Calculations on Al5B2N5P2 (#160) with r2SCAN+rVV10 yield a formation energy of -0.52 eV/atom. Calculations on BaPtO3 (#182) with HSE yield a calculated smallest direct gap of 3.928 eV and a hole mass (harmonic mean over directions) of 1.944 m_e. With r²SCAN, we obtain for Hf4CN2 (P1) a density of 13.20 g/cm³ and a mean distance to the nearest neighbour of 2.234 Å. With AM05, we obtain for BiSCl (#62) (lattice fixed to that of BiSBr) a mean electron effective mass of 0.80 m_e. Calculations on CrFe3S6 (#148) with N12 yield a net magnetic moment of 0.14 μB/atom. With GGA-PBEsol, we obtain for Fe5Ge (#164) ((11-20) in-plane biaxial strain of +1%, no out-of-plane cell relaxation) a mean distance to the nearest neighbour of 2.430 Å, a shortest distance from Fe to its first shell of neighbours of 2.419 Å and a longest distance from Fe to its first shell of neighbours of 2.895 Å. Calculations on TiSi2-type TiGe2 ((010) plane strained biaxially by +1%) with GGA-PBEsol yield a density of states within about 0.2 eV of the Fermi level of 0.370 states/eV per atom, an energy relative to the unstrained cell of 3.449 meV/atom and a mean in-plane stress, positive in tension of 3.490 GPa. Calculations on RbK2P (#123) (P4/mmm ordering, 33% unlike pairs) with HSE yield a calculated band gap of 0.00 eV.